Simulation summary

V₂CP MAX phase [P6₃/mmc, #194] was studied in r2SCAN, where its bulk elastic modulus equals 238 GPa.
Pm₃Nb₂N₆ [I4/mmm, #139] was studied in r2SCAN, where its bulk elastic modulus equals 177 GPa.